Simulation summary

A defect pair of an oxygen self-interstitial and an oxygen self-interstitial in C-type Y2O3 (charge -2, atom: Y with 7 O at 2.16 to 2.48 Å, 2.2 Å from the defect) was studied in HSE06 ΔSCF on r2SCAN geometries (remark: such values missed their lab check, which had only other elements), where its yttrium 3d core-electron binding energy minus its value at the same site in the defect-free lattice equals -0.96 eV and its Y 3d core-level shift with respect to the site-averaged pristine bulk value equals -0.99 eV.

A Y atom (bonded to 6 O at 2.17 to 2.45 Å; 0.3 Å into the amorphous SiO2 from the interface) in a stack of amorphous Y2O3 on amorphous SiO2 was studied in PBEsol ΔSCF on HSE06 geometries (remark: atoms' shifts narrowly missed their lab check; one small model of the interface; includes this model's interface dipole), where its Y 3d binding energy shift relative to the average inside the amorphous Y2O3 equals 0.66 eV, its initial-state Y 3d CLS (vs. a-Y2O3 interior average) equals 0.28 eV and its final-state contribution to the Y 3d core-level shift relative to the mean line inside the amorphous Y2O3 equals 0.38 eV.